According to rVV10, Se replacing S (Se<sub>S</sub>) (site 1 of 6) in antimony(III) sulfide (P-1, No. 2) (1 in 24) has a ΔE<sub>sub</sub> of 0.35 eV.
According to HSE, the Mg<sub>2</sub>Cd<sub>3</sub>S<sub>4</sub>Se(010) surface (Imm2, No. 44) (8.2 Å film) has an E<sub>vac</sub> − E<sub>VBM</sub> of 6.36 eV.
At the r²SCAN level, the Sc<sub>5</sub>Ir<sub>4</sub>Pd(110) surface (P4/mmm, No. 123) (4.5 Å film) shows an E<sub>vac</sub> − E<sub>F</sub> of 3.78 eV.
According to GGA-PBEsol, HfZrZn<sub>2</sub>Ga<sub>4</sub> (I4/mmm, No. 139) has a mass density of 8.744 g cm⁻³, a ⟨d<sub>NN</sub>⟩ of 2.827 Å, a unit cell dimension a of 5.708 Å, a c lattice constant of 7.919 Å, an average distance d<sub>avg</sub> from Zr to the 12 nearest atoms of 2.836 Å and an average distance d<sub>avg</sub> from Hf to the 12 nearest atoms of 2.836 Å.
According to HSEsol, the (100) surface of NaAgF2 (C2/m) (8.2 Å film) has an E<sub>vac</sub> − E<sub>CBM</sub> of 3.22 eV.
According to SOGGA, the neutral S vacancy (V<sub>S</sub>) (site 3 of 5) in HfTi<sub>4</sub>S<sub>10</sub> (P-3m1, No. 164) (45-atom cell, from the pure elements) (remark: doubtful: it includes the strain energy of another functional's geometry) has a defect formation energy of 1.82 eV.
At the LDA level, the ZrTi<sub>2</sub>In<sub>5</sub>(100) surface (I4/mmm, No. 139) (6.4 Å film) (remark: doubtful: it includes the strain energy of another functional's geometry) shows an E<sub>surf</sub> of 1.44 J m-2.
According to HSE, a film, in (111) orientation, of VPd<sub>3</sub> (about 11 Å thick, with Pt for the outermost Pd) has a density of states within about 0.2 eV of the Fermi energy of 0.459 states/eV per atom, a degree of spin polarisation around E<sub>F</sub> of 20.85 % and a maximum spin magnetic moment on a single atom of 2.107 Bohr magnetons.
According to r²SCAN, Ca substituting for Sr (16-fold site) in Sr3Ag9Zn2 (Immm) (16.7% Ca) has a unit cell dimension a of 4.672 Å, a unit cell dimension b of 10.02 Å, a c lattice constant of 13.23 Å, a mean distance between the dopant and its 16 nearest neighbours of 3.466 Å and a relative change in mean atomic volume of -0.838 %.
At the HSE level, Pd<sub>9</sub>NiIn<sub>2</sub> (P4/mmm, No. 123) (remark: doubtful) shows a degree of spin polarisation around E<sub>F</sub> of -24.99 % and a maximum spin magnetic moment on a single atom of 1.049 Bohr magnetons.
According to LDA, Mg<sub>4</sub>Sc<sub>3</sub>Ag (P4/mmm, No. 123) has a calculated electronic band gap of 0.00 eV.
According to HSE, a neutral H interstitial in SrNi4SbAs2 (P4/mmm) (32-atom cell) has a density of states within about 0.4 eV of the Fermi energy of 0.416 states/eV per atom.